DFT results

formula  functional  Hirshfeld charge q(Sb) in the first product [e]  C-H bond length in the second product (bond formed by the reaction) [Å]  MBO(C–H) for the new bond in the second product  Hirshfeld atomic charge of C in the second reaction product [e]
the gas-phase abstraction Sb(N(CH3)2)3 + CH3 → Sb(CH3NCH2)(N(CH3)2)2 + CH4  ωB97X-D3(BJ)  0.47  1.10  1.00  -0.17